Simulation summary

| formula | symmetry | functional | calculated minimum direct band gap [eV] |
|---|---|---|---|
| Ba4HfO6 | R-3c | GGA-PBEsol | 3.111 |